Computed values

- Ba₂GeTe₃ (#164): hybrid DFT (HSE06) crystal density 5.374 g/cc, mean nearest-neighbor separation 3.299 angstrom, a 4.727 angstrom, length of lattice vector c 11.66 angstrom, average of the 6 shortest interatomic distances from the Ge site 3.139 angstrom
- Co₂B (#194): DFT (r2SCAN) crystal density 7.872 g/cc, mean nearest-neighbor separation 2.016 angstrom, a 2.581 angstrom, length of lattice vector c 9.411 angstrom, average of the 3 shortest interatomic distances from the Co site 2.016 angstrom; vs observed: Co2B (I4/mcm): density = 8.048 g/cm³ (X-ray)
- Ni₅Au₂Sn (#139): DFT-PBEsol crystal density 12.79 g/cc, mean nearest-neighbor separation 2.574 angstrom, a 3.875 angstrom, length of lattice vector c 13.94 angstrom, average of the 12 shortest interatomic distances from the Au site 2.687 angstrom
- Ir5Ni2Si2Ge2 (P3m1): DFT (r2SCAN) crystal density 13.84 g/cc, mean nearest-neighbor separation 2.478 angstrom, a 4.060 angstrom, length of lattice vector c 10.76 angstrom, average distance from the Ir site to its first coordination shell 2.693 angstrom
- FeCo₃Au₃ (#8): DFT-PBEsol crystal density 14.40 g/cc, mean nearest-neighbor separation 2.489 angstrom, a 11.15 angstrom, length of lattice vector b 2.751 angstrom, length of lattice vector c 6.590 angstrom, β (conventional cell) 109.9 degrees
- NaLa₂Se₃ (#164): DFT (r2SCAN) crystal density 5.246 g/cc, mean nearest-neighbor separation 3.026 angstrom, a 4.320 angstrom, length of lattice vector c 10.53 angstrom, average of the 6 shortest interatomic distances from the Na site 3.069 angstrom
- ZnSnO₃ (#140): hybrid DFT (HSE06) crystal density 6.580 g/cc, mean nearest-neighbor separation 2.056 angstrom, a 5.526 angstrom, length of lattice vector c 7.672 angstrom, average of the 8 shortest interatomic distances from the Zn site 2.524 angstrom
- Mo₃MnSe₈ (#166): r2SCAN+rVV10 crystal density 6.377 g/cc, mean nearest-neighbor separation 2.527 angstrom, a 6.821 angstrom, length of lattice vector c 18.89 angstrom, average of the 6 shortest interatomic distances from the Mo site 2.550 angstrom
- YNbSe₄ (#15): DFT (r2SCAN) crystal density 5.528 g/cc, mean nearest-neighbor separation 2.577 angstrom, a 8.160 angstrom, length of lattice vector b 14.16 angstrom, length of lattice vector c 6.440 angstrom, β (conventional cell) 126.5 degrees
- KAlTe₂ (#66): DFT (r2SCAN) crystal density 3.688 g/cc, mean nearest-neighbor separation 2.875 angstrom, a 6.090 angstrom, length of lattice vector b 14.43 angstrom, length of lattice vector c 6.584 angstrom, smallest separation between any aluminum atom and another atom 2.626 angstrom
- SrPd₂Pb₂ (#129): DFT (r2SCAN) crystal density 9.458 g/cc, mean nearest-neighbor separation 2.903 angstrom, a 4.780 angstrom, length of lattice vector c 10.99 angstrom, average distance from the Pb site to its first coordination shell 2.760 angstrom
- ZrNbSi (#189): DFT (r2SCAN) crystal density 6.498 g/cc, mean nearest-neighbor separation 2.700 angstrom, a 7.089 angstrom, length of lattice vector c 3.738 angstrom, average of the 12 shortest interatomic distances from the Nb site 2.951 angstrom